First-principles data

Calculations on orthorhombic La12MgGe5 [Immm] with r2SCAN yield an enthalpy of formation of -0.56 eV atom⁻¹.
With r2SCAN+U, we obtain for cubic Cs2MgVF6 [Fm-3m] an enthalpy of formation of -3.26 eV atom⁻¹.
With r2SCAN+U, we obtain for spinel Li2NiMn3O8 an enthalpy of formation of -1.97 eV atom⁻¹.
Calculations on orthorhombic BaRh5As2 [Immm] with r2SCAN yield an enthalpy of formation of -0.52 eV atom⁻¹.
Calculations on monoclinic CrI2·2H2O [C2/m] with r2SCAN+U+rVV10 yield an enthalpy of formation of -0.93 eV atom⁻¹.
Calculations on trigonal BaPbHgCl6 [P-31c] with r2SCAN+rVV10 yield an enthalpy of formation of -1.69 eV atom⁻¹.
Calculations on rhombohedral Sr3Ir7Zn2 [R-3m] with r2SCAN yield an enthalpy of formation of -0.36 eV atom⁻¹.
Calculations on tetragonal Sr2CuAu4Zn3 [P-4m2] with r2SCAN yield an enthalpy of formation of -0.50 eV atom⁻¹.